Calculated properties

r²SCAN gives Al$_{5}$Ru$_{6}$Nb in Immm a net moment of 0.00 μB/atom.